{"compound": "chalcopyrite CuBS₂", "system": "Ge_B, site fraction 1/8", "method": "DFT (r2SCAN)", "lattice constant a [Å]": 5.028, "lattice constant c [Å]": 9.329, "mean distance from the doped site to its 4 nearest neighbours [Å]": 2.351, "change in volume per atom [%]": 4.918}
{"compound": "ordered Hf₀.₂Zr₀.₄Ti₀.₄N", "space_group": "C2/m, no. 12", "method": "DFT-PBEsol", "lattice constant a [Å]": 10.38, "lattice constant b [Å]": 3.123, "lattice constant c [Å]": 7.650, "β of the conventional cell [°]": 119.5}